First-principles data

| crystal | system | method | remark | result |
|---|---|---|---|---|
| amorphous In-Ga oxide (In:Ga = 1:2) | Ga atom (neighbours O at 1.84, 1.86, 1.88 and 1.91 Å; nearest metal In at 2.94 Å; 2.38 Å from the defect) at interstitial H (charge +1; as a hydroxyl; nearest metals Ga at 2.4 Å, Ga at 2.5 Å, In at 2.5 Å, Ga at 2.6 Å and In at 2.8 Å) | HSE06 on r2SCAN geometries | such values missed their lab check; a learned potential made the glass | C_Q (e²qQ/h) of ⁷¹Ga 28.3 MHz; quadrupolar asymmetry 0.41 |
| amorphous Ga-Zn oxide (Ga:Zn = 5:1) | Ga atom (bonded to 4 O; 3.06 Å from the defect) at interstitial H (charge -1; as H on metal; nearest metals Ga at 1.5 Å, Ga at 2.4 Å, Ga at 2.6 Å, Ga at 3.0 Å and Ga at 3.1 Å) | HSE06 on r2SCAN geometries | such values missed their lab check; a learned potential made the glass; usually not the lowest form at this charge | C_Q (e²qQ/h) of ⁷¹Ga -19.5 MHz |
| amorphous In-Ga-O with In:Ga = 1:5 | Ga atom (bonded to 4 O; 3.50 Å from the defect) at interstitial H (charge -1; as H on metal; nearest metals Ga at 1.5 Å, Ga at 2.7 Å, Ga at 2.9 Å, In at 3.2 Å and Ga at 3.3 Å) | LAK on r2SCAN geometries | such values missed their lab check; a learned potential made the glass; usually not the lowest form at this charge; includes a lasting rearrangement of the glass | C_Q (e²qQ/h) of ⁷¹Ga 22.1 MHz |
| amorphous Ga-Zn oxide (Ga:Zn = 2:1) | Ga atom (bonded to 4 O; 2.88 Å from the defect) at an O vacancy holding one H (charge +1; as H on metal; the missing O was bonded to 2 Ga and 1 Zn; nearest metals Ga at 1.7 Å, Zn at 3.0 Å, Ga at 3.0 Å, Ga at 3.2 Å and Ga at 3.5 Å) | LAK on r2SCAN geometries | such values missed their lab check; a learned potential made the glass; includes a lasting rearrangement of the glass | C_Q (e²qQ/h) of ⁷¹Ga 15.1 MHz |
| amorphous In-Ga-Zn oxide (In:Ga:Zn = 2:3:1) | Ga atom (bonded to 5 O at 1.89 to 2.06 Å), defect-free, quenched sample 8 | r2SCAN meta-GGA | such values missed their lab check; a learned potential made the glass; the sign means little, as η is near 1 | C_Q (e²qQ/h) of ⁷¹Ga -7.1 MHz; quadrupolar asymmetry 0.98 |
| amorphous Ga-Zn-O with Ga:Zn = 1:1 | Ga atom (bonded to 4 O; 3.44 Å from the defect) at an O vacancy (charge 0; the missing O was bonded to 1 Ga and 2 Zn; nearest metals Zn at 1.4 Å, Ga at 1.7 Å, Zn at 1.9 Å, Ga at 3.1 Å and Ga at 3.4 Å) | HSE06 on r2SCAN geometries | such values missed their lab check; a learned potential made the glass | C_Q (e²qQ/h) of ⁷¹Ga 9.4 MHz |
| Ga2O3 in the amorphous phase | Ga atom (bonded to 4 O and 1 H; to 6 O without the defect; 1.90 Å from the defect) at an O vacancy with one H 2.4 Å away (charge -1; as H on metal; the missing O was bonded to 4 Ga; the metals nearest to the vacant site are Ga at 1.2 Å, Ga at 1.5 Å, Ga at 3.2 Å, Ga at 3.4 Å and Ga at 3.4 Å) | r2SCAN meta-GGA | such values missed their lab check; a learned potential made the glass; metals trap two of the electrons; the sign means little, as η is near 1 | C_Q (e²qQ/h) of ⁷¹Ga -18.7 MHz; quadrupolar asymmetry 0.92 |
| amorphous In-Ga oxide (In:Ga = 2:1) | Ga atom (bonded to 4 O at 1.80 to 1.97 Å), defect-free, quenched sample 5 | r2SCAN meta-GGA | such values missed their lab check; a learned potential made the glass | C_Q (e²qQ/h) of ⁷¹Ga 30.9 MHz; quadrupolar asymmetry 0.63 |